Simulation summary

- bulk diffusion of O in Al: DFT-PBEsol (remark: the same calculation in r2SCAN missed its lab check) activation energy including any defect formation 1.04 eV
- amorphous SiO2 of ordinary density, built by bond switching, one Xe atom, at one cell's bottleneck, in a ring of 7 Si and 7 O atoms, centred 2.25 Å from the nearest atom of the undisturbed glass, closest contact Xe to O 2.77 Å, at the transition state: r²SCAN+rVV10 (remark: the glass is a bond-switching model) harmonic wavenumber of the guest with the glass held still (highest mode) 160 cm-1, harmonic wavenumber of the guest with the glass held still (2nd highest mode) 130 cm-1
- (100) silicon substrate, originally bare with buckled dimers in a p(2×2) pattern, that has taken up 13.5 × 10¹⁴ Cl atoms cm⁻², recoil ejection of SiCl3 from the surface, kick along the outward normal to the group SiCl3 as a whole, which has 1 Si-Si bond to the surface and whose Si lies 1.88 Å below the highest atom, 1.18 nm² cell at 0 K, one trajectory after a recoil of 3.445 eV, the departing fragment being the kicked atoms with any ligands that hung on them, less any that have broken away: r²SCAN molecular dynamics (remark: may be off, as the trajectory didn't conserve energy well) kinetic energy of the departing fragment along the normal (at 532.43 fs) 0.08 eV, kinetic energy of the departing fragment along the normal (at 774.89 fs) 0.07 eV, kinetic energy of the departing fragment along the normal (at 890.15 fs) 0.12 eV
- amorphous InGaZnO4 with 6.9 OH per nm², surface Ga atom (bonded to 4 O; 4.7 Å below the adsorbate-free surface's top heavy atom) beside the adsorbed product of the step O-H* + O-AlCl2* → (O)2AlCl* + HCl (earlier: AlCl3 monomer binds at O-H and loses Cl as HCl), coverage 0.86 per nm²: HSE06 ΔSCF on r²SCAN+rVV10 geometries (remark: its lab check passed, but had no case like this; one small patch, and a learned potential made the glass; the surface is metastable, as it has a lower form; its calibration, in a metal, may not carry over; the product may have lower forms) core-level Ga 2p3/2 binding energy (from the vacuum level of the adsorbate-free surface, calibrated to one measured line) 1121.65 eV
- the reaction MoO2Br2* → MoOBr2* + O* on Mo(110) precovered with 3.6 C2H5 per nm², 1.12 nm² cell: r²SCAN+rVV10//rev-vdW-DF2 (remark: the same calculation in rev-vdW-DF2 missed its lab check on clean surfaces' barriers; the layer rearranges into a higher form than its reference, and a lower one may exist) activation barrier from the adsorbed reactant 0.10 eV
- HfO₂ (amorphous, 6.7 surface OH per nm²), N atom (in C8H24N4Ta; bonded to 2 C and Ta, and to Hf of the surface) of the adsorbed product of the step O-H* + Ta(NMe2)5 → O-Ta(NMe2)4* + HNMe2, areal coverage of 0.84 per square nanometer: HSE06 ΔSCF on r²SCAN+rVV10 geometries (remark: not checked against measurements; one small patch, and a learned potential made the glass; the product may have lower forms) core-level N 1s binding-energy shift (relative to N bonded to 2 C and Ta in gaseous Ta(NMe2)5, a mean over 5 such atoms) 0.04 eV
- lone Ga ad-atom directly on AlN(101̄0), with no layer in between: HSE06//r²SCAN+rVV10 (remark: the same calculation in r2SCAN+rVV10 missed its lab check on barriers) hopping diffusion barrier in the easiest direction 0.244 eV
- interstitial hydrogen near the HfO₂/Ge(001) heterointerface, 1.2 Å into the Ge from interface 2, the lower (001) face of Ge against HfO2, bonded to 1 O at charge +1, bonded to 1 O at charge -1: DFT-HSE06 (remark: one site in one model; includes a wider rearrangement of the stack; the H stays a proton, with its electrons on the stack's own atoms; its depth differs with its charge; this method missed its lab check; includes rebonding) mass-weighted displacement ΔQ between the charge states (+1/-1) 26.0 amu^½ Å
- CH₃CHOH adsorbed on Ru(0001) already carrying 9.8 O adatoms per square nanometre, in-plane cell area 1.02 nm²: rev-vdW-DF2 net Bader charge on the adsorbate -0.05 e, work function change on adsorption -0.67 eV, highest harmonic wavenumber of the adsorbate 3514 cm-1
- alpha-aluminum(III) oxide, Ca(Al)-Ge(Al) complex, charge +1, spin 1/2, about C1 symmetry, nucleus: O with 3 Al at 1.86 to 1.94 Å, 1 O at 2.12 Å and 1 Ca at 2.14 Å, 2.12 Å from the atom with the most spin: r²SCAN on HSE06 geometries (remark: in a test radical the isotropic part was over 25% off the all-electron value) isotropic ¹⁷O hyperfine coupling a -84.7 MHz, axial ¹⁷O hyperfine coupling b (A∥ = a + 2b) -68.0 MHz
- the reaction HI* → H* + I* on Ir(111) precovered with 1.9 (Cp) per nm², 1.61 nm² cell: harmonic transition-state theory on optB88-vdW//rev-vdW-DF2 (remark: the same calculation in rev-vdW-DF2 missed its lab check on clean surfaces' barriers; the layer has a lower arrangement that the search missed; counts from the reactant's rearranged layer; the top may be too high, as its layer is in a higher form than the reactant's; any barrier to entering the layer is left out; the saddle is mainly another motion than the bond's breaking) log10 of the reaction probability per collision from the gas (300 °C, if the layer doesn't block it) -0.2
- W (wolfram) in Im3̄m, random substitution of tungsten by nickel, 12.0 defects per 100 lattice sites: r²SCAN on PBEsol geometries density of states at the Fermi level 0.63 states/(eV atom)
- reaction Ni(dmap)2* → Ni(dmap)* + dmap* on Ni/Si-terminated NiSi(111) precovered with 10.4 O per nm², 1.54 nm² cell, dmap: 1-dimethylamino-2-propoxide: RPBE//rev-vdW-DF2 (remark: the layer has a lower arrangement that the search missed; the barrier may be far too high, as the path may not begin at the reactant's lowest pose; the surface itself rearranges; counts from the reactant's rearranged layer; the top may be too high, as its layer is in a higher form than the reactant's; may include a further rebuilding of the surface; a lower path may have been missed; any barrier to entering the layer is left out) energy of the transition state relative to the gas-phase reactant 0.66 eV
- unmodified rhodium (111), ordered monolayer of the thiol C7H8S (R-SH → RS* + ½ H2, R = benzyl), areal density 3.22 nm⁻², 1-molecule supercell: rev-vdW-DF2 (remark: this kind of calculation missed its lab check; such tilts were far too large) tilt of the tails from the surface normal 54 degrees
- interstitial nitrogen at the (310)[001] Σ5 symmetric tilt grain boundary of fluorite NiSi₂, lowest-energy site, one solute atom per 0.92 nm²: DFT-r2SCAN Voronoi volume of the N solute 12.9 Å³
- Ti–O scission reaction between H₃PO₄ and a water-solvated titanium silicate cluster (Ti(OSiH₃)₂(OH)-OSiH₃), 3 additional explicit waters, etchant concentration 1 mol/L, via initial coordination of the entering group to the metal: LC-ωPBE-D3(BJ)/SMD//B3LYP-D4 (remark: this method missed its lab check; the change with temperature is unreliable; rough, as its top isn't a saddle; the metal has fewer neighbors than in many solids, so may react far more easily than its film; the metal may hold too few waters; ωB97M-V's barriers on metals are below measured ones; forms with a further bridge, which can be much lower, were left out) log10 of the Eyring rate per bond in s⁻¹ (80 °C, 1 mol/L of etchant) 6.4, log10 of the Eyring rate per bond in s⁻¹ (160 °C, 1 mol/L of etchant) 5.9
- C substituting for Si at the coincidence interface of B20 CoSi(001) with bcc Ta(110), 1 solute per 1.15 nm², 6:15 surface unit cell match, twist angle 1°, Ta strain 2.7% and -3.2%: DFT-r2SCAN (remark: not checked against measurements; an idealized interface, with no sites tried inside the Ta; r2SCAN probably overstates its magnetism; a lower structure may exist; a lower, rearranged form isn't counted; may not be fully relaxed; the host has moments that may be an artifact; the interface was relaxed in a higher electronic state; the conductor would break within itself first) free-surface segregation energy from a substitutional site in bulk CoSi (negative if bound) (solute on the Ta fracture surface) -3.37 eV
- antipolar orthorhombic (Pbca) ZrO₂ co-doped with 3.12 cat.% Ga and 3.12 cat.% V, fully relaxed, single Zr₃₀GaVO₆₄ SQS: DFT (LDA) (remark: not checked against measurements) shortest edge of the pseudocubic cell 4.971 Å, middle edge of the pseudocubic cell 5.016 Å, longest edge of the pseudocubic cell 5.187 Å
- a shorted capacitor of polar (Pca21) HfO2 (111) between Ru(0001) electrodes, 6 cation planes thick, hcp Ru strained to fit the film, abrupt single-domain model, polarization counted from cubic fluorite, polarized from bottom to top, with one O vacancy just above cation plane 4 from the bottom (by its place in the cubic fluorite), on a site that is threefold in the bulk, one per 45 Å², neutral cell: r²SCAN+rVV10 (remark: not checked against measurements; the defect may be spread over several sites) number of electrons that the defect gives the bottom electrode's own atoms (Bader) 0.40, number of electrons that the defect gives the top electrode's own atoms (Bader) 0.26
- lone S atom on freestanding monolayer h-BN hosting a 21.8° tilt boundary of 5–7 rings with homonuclear B–B bonds, where it lands from below, the relaxed defect's two sides differing and one being called the upper: HSE06-D3(BJ) on r²SCAN+rVV10 geometries (remark: the gap may be that of the cell's other boundary) calculated gap between the filled and empty levels at Γ (in a periodic sheet of 96 atoms) 3.73 eV
- amorphous In-Ga-Zn-O (In:Ga:Zn = 4:2:3), In atom (with a share of the trapped electrons; neighbours O at 2.12, 2.15 and 2.26 Å; nearest metal Zn at 2.80 Å; 1.91 Å from the defect) at an O vacancy (charge 0; the missing O was bonded to 2 In and 2 Zn; nearest metals Zn at 1.8 Å, In at 1.9 Å, Zn at 2.1 Å, In at 2.4 Å and Ga at 3.4 Å): r²SCAN ΔSCF (remark: not checked against measurements; a learned potential made the glass) core-level In 3d binding-energy shift (relative to its element's mean in the defect-free film) -0.33 eV
- amorphous In-Ga-Zn-O (In:Ga:Zn = 1:1:4), O atom (neighbours Ga at 1.87 Å (which has 4 O), Zn at 1.94 Å (4 O), In at 2.13 Å (5 O); 2.86 Å from the defect) at an O vacancy (charge +2; the missing O was bonded to 1 In and 2 Zn; nearest metals Zn at 1.9 Å, Zn at 2.2 Å, Zn at 2.6 Å, In at 3.0 Å and In at 3.4 Å), broadened by 1 eV, energy scale aligned to the experimental peak of ZnO: LAK with a full core hole on r²SCAN geometries (remark: not checked against measurements; a learned potential made the glass) peak cross-section of the O K-edge absorption (1st of 3 peaks) 1.00 Mb, peak cross-section of the O K-edge absorption (2nd of 3 peaks) 0.79 Mb, peak cross-section of the O K-edge absorption (3rd of 3 peaks) 0.46 Mb
- InP (indium monophosphide), Se(P)-v(In) complex, charge -2, atom: Se with 3 In at 2.65 Å, part of the defect: r²SCAN ΔSCF (remark: such values missed their lab check, which had only other elements; one k-point can split like atoms by about 0.3 eV) core-level Se 3d binding-energy shift (relative to Se on P's site at charge +1) -1.18 eV, initial-state part of the Se 3d shift (relative to Se on P's site at charge +1) -1.19 eV, final-state (screening) part of the Se 3d shift (relative to Se on P's site at charge +1) 0.01 eV
- clean wz-ZnO(101̄0) surface, ordered monolayer of the amine C10H6F17N (R-NH2 → RNH2*, R = 1H,1H,2H,2H-perfluorodecyl), areal density 2.39 nm⁻², 2-molecule supercell: rev-vdW-DF2 (remark: this kind of calculation missed its lab check) monolayer thickness (from the uncoated surface's top atom to the molecules', not counting H) 10.3 Å
- amorphous In-Ga-Zn-O (In:Ga:Zn = 3:1:2), O atom (bonded to 3 In and 1 Ga; 3.72 Å from the defect) at an O vacancy holding two H (charge +2; as one H on metal and a hydroxyl; the missing O was bonded to 1 In and 2 Zn; nearest metals Zn at 1.9 Å, Zn at 2.0 Å, In at 2.1 Å, In at 3.3 Å and Ga at 3.4 Å): HSE06 on r²SCAN geometries (remark: such values missed their lab check; a learned potential made the glass) quadrupole coupling C_Q of ¹⁷O 1.79 MHz
- bixbyite diindium trioxide, Ag(In) center, charge -1, spin 1/2, on the In site with 6 O at a mean 2.19 Å, about C2 symmetry, nucleus: In with 6 O at 2.09 to 2.22 Å, 3.43 Å from the atom with the most spin, mean of 2 alike: r²SCAN on HSE06 geometries (remark: the isotropic part lacks core polarization) isotropic ¹¹⁵In hyperfine coupling a -20.8 MHz, axial ¹¹⁵In hyperfine coupling b (A∥ = a + 2b) 0.40 MHz
- amorphous In-Ga-Zn oxide (In:Ga:Zn = 1:3:6), Zn atom (neighbours O at 1.85, 1.90 and 1.92 Å; nearest metal Zn at 3.07 Å; 2.31 Å from the defect) at an O vacancy (charge +2; the missing O was bonded to 1 Ga and 3 Zn; nearest metals Zn at 2.3 Å, Zn at 2.5 Å, Zn at 2.6 Å, Ga at 2.8 Å and Zn at 3.2 Å): HSE06 on r²SCAN geometries (remark: such values missed their lab check; a learned potential made the glass; includes a lasting rearrangement of the glass) quadrupole coupling C_Q of ⁶⁷Zn 55.7 MHz, field-gradient asymmetry η 0.13
- Al-As bond breaking by acid hydrolysis (H₃O⁺, aqueous) in the Al(OH)₂(H₂O)-AsH₂ cluster model of AlAs, 1 M etchant, +3 explicit H2O, hydrolytic cleavage: r²SCAN-D4/SMD//B3LYP-D4 (remark: this method missed its lab check; includes the metal's uptake of water; the metal may hold too few waters) Gibbs energy of the reactant complex relative to the separated reactants (25 °C) -19.5 kJ/mol, Gibbs energy of the transition state relative to the separated reactants (Al-As breaks and H transfer, 25 °C) 26.5 kJ/mol, Gibbs energy of the product complex relative to the separated reactants (25 °C) -82.1 kJ/mol
- HfZrO₄ (hafnium zirconate) in Pc, Sr(Hf)-v(O) complex, polar orthorhombic phase, Hf and Zr in alternate (001) planes, charge -1, spin 1/2, on the O site with 2 Hf and 1 Zr at a mean 2.11 Å, about C1 symmetry, nucleus: O with 2 Hf at 2.04 to 2.26 Å and 2 Zr at 2.15 to 2.27 Å, 5.48 Å from the atom with the most spin: r²SCAN on HSE06 geometries quadrupole coupling eQVzz/h of ¹⁷O -1.00 MHz, net spin on the atom (in its Voronoi cell) 0.010 electrons
- β-Si₃N₄(0001) functionalized with 6.0 NH₂ and 6.0 NH per square nanometer, reaction N-H* + Si2H6 → N-SiH2(SiH3)* + H2 (first ligand exchange), in-plane supercell area of 1.50 nm²: transition-state theory on r²SCAN+rVV10 (remark: this method missed its lab check on barriers) log10 of the rate constant of crossing the barrier in s⁻¹ (from the adsorbed state, 300 °C) 0.5, log10 of the rate constant of crossing the barrier in s⁻¹ (from the adsorbed state, 400 °C) 2.1
- perfect fcc lattice of copper, tension normal to (335) at 0 K, lateral lattice fixed, no shear, smallest cell so no slip is possible, tensile stress positive: DFT-PBEsol normal stress (at 30% strain) 23.8 GPa, normal stress (at 33% strain) 23.2 GPa
- CuInP₂S₆-type AgAlP₂Se₆ monolayer, dipole-up state, relaxation started from a polar geometry: r²SCAN+rVV10 (remark: it has no polar well) lattice constant 6.346 Å